We ran r2SCAN on TcAl2 [P6222] and found that its volume is 14.2 Å³/atom.
When Mg2C3 [Pnnm] is calculated with r2SCANh, the theoretical band gap is 2.52 eV.